According to HISS, Hf2GaC (space group R-3m) (+1.5% [11-20] uniaxial strain) has a calculated E_gap of 0.00 eV.
At the HISS level, In4GaAs2Bi3 (space group R3m) (keeping the In4GaAs2Sb3 lattice) shows a calculated E_gap of 0.00 eV.
According to HSE06+D3(BJ), InGaO2 (space group P3m1) has a calculated E_gap of 0.84 eV.
At the hybrid DFT (HSE06) level, FeScF6 (space group R-3) (remark: doubtful) shows a calculated E_gap of 5.35 eV.